tetragonal AgGaSiSe4 [I-4] by r²SCAN+rVV10 → bulk modulus K 41 GPa
trigonal MnCo2 [P-3m1] by r2SCAN → Bader partial charge averaged over Mn sites 0.38 e, Bader partial charge averaged over Co sites -0.19 e